Calculated properties

| Crystal | Space group | Theory | Result |
|---|---|---|---|
| Sc$_{2}$Pd$_{2}$Al | Immm | r²SCAN | real part of the dielectric function at 633 nm -4.8; imaginary part of the dielectric constant at a wavelength of 633 nm 12 |
| Y$_{6}$RuSn$_{2}$ | P$\bar{6}$2m | r²SCAN | net magnetization 0.11 μ_B/atom |
| spinel CdGa$_{2}$O$_{4}$ | Fd$\bar{3}$m | r²SCAN | average partial charge on cadmium by Bader partitioning 1.27 e; average partial charge on gallium by Bader partitioning 1.98 e; average partial charge on oxygen by Bader partitioning -1.31 e |
| La$_{2}$NiSiI$_{2}$ | P3m1 | HSE06 | calculated direct band gap 0.80 eV; calculated E$_{g}$^SOC 0.50 eV; calculated lowest direct energy gap with spin–orbit effects 0.79 eV |
| Ca$_{6}$IrZn$_{2}$ | P2$_{1}$/c | r²SCAN | V/N 31.4 Å3/atom |
| Nb$_{2}$Pd$_{4}$Pt | C2/m | r²SCAN | V/N 15.6 Å3/atom |
| ZrNbMn | I4mm | r²SCAN | formation enthalpy 0.08 eV per atom |
| NaTlGeCl$_{4}$ | P2$_{1}$/m | r2SCAN+rVV10 | E$_{hull}$ 102 meV/atom; E$_{coh}$ 3.13 eV per atom; D$_{calc}$ 3.71 g/cm³; formation energy per atom including spin-orbit coupling -1.274 eV per atom |